- MgCu2SnSe2S2 (#3), 1 + 1 superlattice: DFT-r2SCAN median photon energy of the optical transitions 3.287 eV
- potassium sodium niobate (#99), 2 + 2 superlattice: r2SCAN+rVV10 median photon energy of the optical transitions 6.064 eV